Calculated properties

Q: What does PET-OMat-S (machine-learned potential) give for Ta5Fe in C2/m?
A: The volume is 17 Å³ per atom.

Q: What does PBEsol give for neutral V_{Ga} (site 2 of 2) in NaAgGa2S4 in I-4 (32-atom supercell) (remark: doubtful: the moment doesn't fit the electron count, so bands are partly filled on this k-mesh)?
A: The calculated widest gap near the Fermi level is 1.607 eV and the calculated gap between filled and empty levels is 0.000 eV.